Simulation summary

bare Ru(0001), reaction PhCOOH → C7H5O2* + H* (by O-H scission; PhCOOH = benzoic acid), 1.01 nm² cell by RPBE//r2SCAN+rVV10 (remark: not checked against measurements) → ΔE, separated reactants → adsorbed products -0.96 eV
N2* dissociation to 2 N* on Mo(321) by RPBE//rev-vdW-DF2 (remark: not checked against measurements) → ΔE_rxn (species adsorbed separately) -1.61 eV
the reaction WBr2* → WBr* + Br* on W(110) by RPBE//rev-vdW-DF2 (remark: this method puts whole depositions too far uphill) → ΔE_rxn (species adsorbed separately) -0.17 eV
dissociation of adsorbed SiH2Cl into SiH2* and Cl* on Si-terminated Mo3Si(110) by rev-vdW-DF2 (remark: not checked against measurements) → ΔE_rxn (species adsorbed separately) -0.08 eV
reaction Ru(EtCp)2* → Ru(cyclo[C(CHCH3)CHCHCHCH])(EtCp)* + H* on Al-terminated RuAl(100) by rev-vdW-DF2 (remark: this method puts whole depositions too far uphill; a bond is so stretched that an adsorbate may be little more than its pieces) → ΔE_rxn (species adsorbed separately) -0.96 eV
(110) face of silicon in which every outermost atom carries one hydrogen atom, reaction Si-H* + SiH4 → Si-SiH3* + H2, 1.25 nm² cell by optB88-vdW//r2SCAN+rVV10 (remark: not checked against measurements) → ΔE, separated reactants → adsorbed products -0.18 eV, reaction energy between isolated reactants and isolated products -0.12 eV, desorption energy E_des of the gas-phase product 0.06 eV
reaction Ti(CH3CH(CH3)O)3* → Ti(CH3CH(CH3)O)2* + CH3CH(CH3)O* on Si-terminated C54-TiSi2(111) by rev-vdW-DF2 (remark: this method puts whole depositions too far uphill) → ΔE_rxn (species adsorbed separately) 0.46 eV
bimolecular surface reaction of Ir(CO)3 and AlH3Cl adsorbates to IrH(CO)3 and AlH2Cl adsorbates on the (111) face of iridium by optB88-vdW//rev-vdW-DF2 (remark: this method puts whole depositions too far uphill; a bond is so stretched that an adsorbate may be little more than its pieces) → ΔE_rxn (species adsorbed separately) 0.18 eV
pristine (100) surface of TiN, reaction [CH3S]* + MoCl5 → Cl* + [CH3S]MoCl4* at a full inhibitor layer of methanethiol (bound by MeSH → CH3S* + ½ H2; 6.2 per nm²), less one molecule per cell,, 1.78 nm² cell by r2SCAN+rVV10 (remark: not checked against measurements) → reaction energy between isolated reactants and isolated products -0.55 eV
amorphous SiO2 with one OH group to six Si (modelled as Si36O75H6), reaction Si-OH + HF → Si-F + H2O of one molecule with one Si-OH bond, at one 1.61 Å bond picked as typical, with the attacked Si bonded to 4 O, and the leaving O to 1 H and 1 Si at an angle of 119° to the bond by r2SCAN on r2SCAN+rVV10 geometries (remark: the same calculation in r2SCAN+rVV10 missed its lab check on reaction energies; the glass is a bond-switching model) → E(reacted glass) + E(gas-phase by-product) − E(pristine glass) − E(gas-phase reactant) -0.33 eV
alpha-cristobalite SiO2 (101) surface, single silanol coverage 4.9 /nm², reaction Hf-O-H* + Hf(NMe2)4 → Hf-O-Hf(NMe2)3* + HNMe2 (next cycle's ligand exchange; following O-H* + HfCl4 → O-HfCl3* + HCl and then O-HfCl3* + H2O → O-HfCl2(OH)* + HCl and then O-HfCl2(OH)* + H2O → O-HfCl(OH)2* + HCl and then O-HfCl(OH)2* + H2O → O-Hf(OH)3* + HCl; the grafted Hf is bonded to one O and one OH of the surface), 1.63 nm² cell by ωB97M-V//r2SCAN+rVV10 (remark: not checked against measurements; other bonds change too) → energy of the separated products relative to the separated reactants -1.63 eV, reaction energy ΔE, separated reactants → adsorbed products (before desorption) -3.13 eV, desorption energy E_des (gaseous product) 1.50 eV
dissociation of adsorbed CH3CHCH into CH2CHCH* and H* on Si-terminated CoSi2(111) by rev-vdW-DF2 (remark: not checked against measurements) → ΔE_rxn (species adsorbed separately) 0.20 eV